DFT results

According to PBEsol, Zr₄CoRh₅Sn₄ (#6) has a density of 9.326 g/cm³, a mean distance to the nearest neighbour of 2.684 Å, a lattice constant a of 7.725 Å, a lattice constant b of 4.468 Å, a lattice constant c of 7.736 Å and a β of the conventional cell of 109.5 °.

At the rVV10 level, C₁₆H₈F₂N₂Te₂ (#14) shows a density of 2.380 g/cm³, a mean distance to the nearest neighbour of 1.270 Å, a lattice constant a of 8.387 Å, a lattice constant b of 6.000 Å, a lattice constant c of 14.93 Å and a β of the conventional cell of 104.4 °.

At the r²SCAN level, PAsTe₃ (#11) shows a density of 5.572 g/cm³, a mean distance to the nearest neighbour of 2.697 Å, a lattice constant a of 7.175 Å, a lattice constant b of 3.972 Å, a lattice constant c of 10.49 Å and a β of the conventional cell of 103.1 °.

At the r2SCAN+D3(BJ) level, orthorhombic I (#64) shows a density of 5.073 g/cm³, a mean distance to the nearest neighbour of 2.773 Å, a lattice constant a of 7.448 Å, a lattice constant b of 4.567 Å, a lattice constant c of 9.770 Å and a mean distance from the I site to its first shell of neighbours of 2.773 Å. As measured, I (Cmce) has a density of 4.932 g/cm³ (293 K) and a = 4.78, c = 9.77 Å (on the paper's own axes).

According to PBEsol, Ag₂Fe₃Ge (#166) (remark: not the ground state) has a density of 9.234 g/cm³, a mean distance to the nearest neighbour of 2.560 Å, a lattice constant a of 4.920 Å, a lattice constant c of 11.73 Å and a mean distance from the Ag site to its 16 nearest neighbours of 2.891 Å.

At the PBEsol level, Mn₅Fe₂Co₇ (#123) shows a density of 8.538 g/cm³, a mean distance to the nearest neighbour of 2.427 Å, a lattice constant a of 2.810 Å, a lattice constant c of 19.67 Å and a mean distance from the Co site to its first shell of neighbours of 2.586 Å.

At the r²SCAN level, GaSe (#216) shows a density of 4.341 g/cm³, a mean distance to the nearest neighbour of 2.644 Å, a lattice constant a of 6.105 Å and a shortest distance from Ga to another atom of 2.644 Å. Experimentally, GaSe (phase not stated) has a density of 5.03 g/cm³ (298 K).

At the PBEsol level, ScPdSb₂ (#129) shows a density of 7.874 g/cm³, a mean distance to the nearest neighbour of 2.874 Å, a lattice constant a of 4.289 Å, a lattice constant c of 9.052 Å and a mean distance from the Sc site to its 12 nearest neighbours of 3.110 Å.